Computed values

formula & system & theory & remark & log10 of the uptake rate on NH-covered TiN over that on SiOCH (250 °C) & log10 of the uptake rate on NH-covered TiN over that on SiOCH (350 °C) \\
\hline
TiN(111), with a full layer of NH in the places of the next N versus methylated amorphous SiO2 (a model of SiOCH), with 2.8 Si-CH3 and 1.4 OH per nm² & initial uptake of bis(ethylcyclopentadienyl)ruthenium with no inhibitor, precursor at 10 Pa & transition-state theory on r2SCAN+rVV10 (no better than guessing on published processes) & this method missed its lab check on sticking probabilities; first steps on ideal surfaces, not a film's selectivity; one patch of a glass that a learned potential made; the slab may have a lower form; this approach missed its lab check on selectivity; uptake on NH-covered TiN may be too low; uptake on SiOCH may be too high & -6.0 & -5.7 \\